{"formula": "Sr2Li3NaS4", "sg": "Cm", "xc": "DFT (PBEsol)", "bulk modulus [GPa]": 44}
{"formula": "HgCd2SSe2", "sg": "P1", "xc": "MACE-MPA-0 (machine-learned potential)", "bulk modulus [GPa]": 42}
{"formula": "PdSc2Si2", "sg": "P4/mbm", "xc": "PET-OMAD-S (machine-learned potential)", "bulk modulus [GPa]": 114}
{"formula": "ordered Hf0.5Zr0.5N", "sg": "I41/amd", "xc": "DFT (PBEsol)", "bulk modulus [GPa]": 277}
{"formula": "GaAuSr4", "sg": "P4/mmm", "xc": "MACE-MPA-0 (machine-learned potential)", "bulk modulus [GPa]": 22}
{"formula": "MgSrSF2", "sg": "P4mm", "xc": "PET-MAD-S 1.6 (machine-learned potential)", "bulk modulus [GPa]": 62}
{"formula": "SnGeSi4", "sg": "I-4m2", "xc": "GAM", "bulk modulus [GPa]": 75}
{"formula": "ZnBe2", "sg": "Fd-3m", "xc": "PET-OMat-S (machine-learned potential)", "bulk modulus [GPa]": 107}